Computed values

We ran r²SCAN on TaC(1 1 0) (space group Fm-3m) (15.8 Å slab, with a stepped cut in a cell of 4.46 × 6.31 Å, for the outermost C atom) (remark: may depend on the slab's thickness; r2SCAN probably overstates the clean faces' magnetism) and found that its net Bader charge is -1.75 e and its closest C-Ta contact is 2.208 Å.